Computed values

HSE06 on r²SCAN geometries gives a Zn atom (bonded to 4 O; 3.24 Å from the defect) at an O vacancy holding one H (charge +1; as H on metal; the missing O was bonded to 2 In and 2 Zn; nearest metals Zn at 2.0 Å, Zn at 2.0 Å, In at 2.1 Å, Zn at 3.2 Å and Ga at 3.3 Å) in amorphous InGaZnO4 quenched at 270 K/ps (remark: such values missed their lab check; a learned potential made the glass; includes a lasting rearrangement of the glass) a C_Q (e²qQ/h) of ⁶⁷Zn of 13.3 MHz.